First-principles data

CsKVS3 (C2/m) / r²SCAN+rVV10 / rigidity modulus: 9.4 GPa / E: 24.7 GPa / Poisson's ratio (μ): 0.31 / crystal density: 2.97 g cm⁻³ / bulk modulus −V(∂P/∂V): 21.8 GPa / A^U: 3.3
Fe<sub>3</sub>Li<sub>2</sub>O<sub>8</sub>Sb (P6<sub>3</sub>mc, #186) / HSE06 / largest unsigned sphere-projected magnetic moment among iron sites: 4.00 μB / largest unsigned sphere-projected magnetic moment among oxygen sites: 0.35 μB
Cs2TlFeO4 (I-4) / r²SCAN+U / m<sub>e</sub>* (DOS): 0.85 mₑ / effective conduction band density of states (300 K): 2e+19 cm^-3 / splitting between the lowest CB and the next like-spin CB: 0.69 eV / hole effective mass: 13 mₑ / m*<sub>DOS</sub>,h: 12 mₑ / effective DOS N<sub>v</sub> (T = 300 K): 9.9e+20 cm^-3
BaGe<sub>2</sub>O<sub>7</sub>Zr (C2, #5) / r²SCAN shifted to the HSE06 gap / energy at which direct absorption first reaches 1 per micrometre: 5.88 eV / calculated absorption onset relative to the band gap: 0.25 eV / energy at which direct absorption first reaches 10 per micrometre: 6.43 eV / direct optical absorption coefficient α at λ = 589 nm: 0.00 per μm / ideal solar cell efficiency η (thickness L = 0.5 μm, direct absorption): 0.0 %
Ru<sub>3</sub>ZnZr<sub>8</sub> (P4/mmm, #123) / r2SCAN / V/N: 19.4 Å³ per atom
CuGa<sub>2</sub>PdSc<sub>4</sub> (R-3m, #166) / r2SCAN / bulk modulus K: 97 GPa
H<sub>16</sub>MgZr<sub>7</sub> (Fm-3m, #225) / r2SCAN / ΔH<sub>f</sub>: -0.58 eV atom⁻¹
BiCl<sub>6</sub>La (C2/m, #12) / r²SCAN+rVV10 / ΔH<sub>f</sub>: -1.95 eV atom⁻¹